Simulation summary

According to DFT-r2SCAN, monoclinic Li5Nb7S14 (C2/c) has a density of 4.25 g cm⁻³, an energy relative to the most stable decomposition products of -2 meV per atom, a cohesive energy per atom of 5.09 eV atom⁻¹ and a density of states at the Fermi level of 0.28 per eV per atom.
At the DFT-r2SCAN level, ScSbO4 (P2/c) shows a density of 5.48 g cm⁻³ and a cohesive energy per atom of 5.55 eV atom⁻¹.